r²SCAN+SOC gives the (101̄0) face of Zr₆GeBi₂ (P6̄2m, hexagonal) (film thickness 19.8 Å) a density of states within about 0.2 eV of the Fermi energy of 0.622 states/eV per atom. rVV10 predicts that an Ag substitutional on Si (Ag_Si) in A15 trichromium silicide (1 of 8 replaced) has a density of states within about 0.4 eV of the Fermi energy of 0.708 states/eV per atom. DFT-r2SCAN gives a P substitutional on As (P_As) (site 1 of 3) in In₈N₃As₅ (Pmm2, orthorhombic) (1 of 10 replaced) a unit cell dimension a of 3.999 Å, a unit-cell parameter b of 16.16 Å, a c-axis length of 5.634 Å, a mean dopant-site bond length (CN = 4) of 2.589 Å and a lattice volume change on a per-atom basis of -0.593 %. MACE-MPA-0+D3(BJ) (machine-learned potential) gives a neutral Bi interstitial in Na3Ba3SbBi2 (P31m) (27-atom cell, from the pure elements) an E_f of 1.31 eV. AM05 gives Pb4SeTe3 (Cmmm) a formation energy per atom of -0.41 eV per atom. DFT-r2SCAN gives a Sn substitutional on Si (Sn_Si) (site 2 of 2) in AuSiAs (P1, triclinic) (1 of 12 replaced) an energy of substitution of 0.38 eV. MS1 predicts that CaZrO3 (R3c) has a hole eff. mass (directional harmonic avg.) of 2.429 m0. HSE06+D3(BJ) predicts that an In substitutional on Re (In_Re) in Nb₂WReSe₈ (Pmm2, orthorhombic) (1 of 4 replaced) (remark: doubtful: the cell isn't fully relaxed) has an energy of substitution of 0.53 eV.